First-principles data

methylated a-SiO2 slab modeling SiOCH, bearing 2.8 Si-CH3 groups and 1.4 OH groups per nm², reaction O-H* + HfI4 → O-HfI3* + HI, 1.45 nm² slab cell, gas phase at 10 Pa
functional: transition-state theory on ωB97M-V//r²SCAN+rVV10
remark: r2SCAN+rVV10 missed its lab check on sticking probabilities; one patch of a glass that a learned potential made; the slab may have a lower form
activation energy for reaction out of the adsorbed state from the Arrhenius equation at 250 °C: 0.62 eV
log10 of the first-order rate constant for reaction of the adsorbed species, in s⁻¹, at 250 °C: 6.6
log10 k_r (reverse reaction, k_r in s⁻¹) at 250 °C: 6.1
log10 of the reactive sticking coefficient at 250 °C: -1.2